First-principles data

Within r2SCAN on HSE06 geometries, Cl on O's site next to N on O's site in monoclinic ZrO2 (P21/c) (charge -1, spin 1/2, on the O site with 4 Zr at a mean 2.21 Å and the O site with 3 Zr at a mean 2.09 Å, about C1 symmetry, nucleus: Zr with 7 O at 2.06 to 2.30 Å, 5.56 Å from the atom with the most spin) (remark: hardly checked against measurements for such a metal; much of the isotropic part may be the PAW potential's error; the isotropic part is numerically unsure by about 3 MHz; the orbital term is left out, and may be large; the isotropic part lacks core polarization; in a test radical the isotropic part was over 25% off the all-electron value) is found to have a ⁹¹Zr isotropic hyperfine coupling constant of -4.73 MHz.